Calculated properties

When Au2Ca2Ge (C2/c) is calculated with r2SCAN, the DOS at the Fermi level is 0.27 per eV per atom. We ran r2SCAN on FeNiRhV (Pmmm) and found that its DOS at the Fermi level is 0.43 per eV per atom. We ran r²SCAN+rVV10 on CrPtTe4 (P2/m) and found that its DOS at the Fermi level is 0.32 per eV per atom. When BaS6Y4 (Cmcm) is calculated with r2SCAN, the DOS at the Fermi level is 0.31 per eV per atom.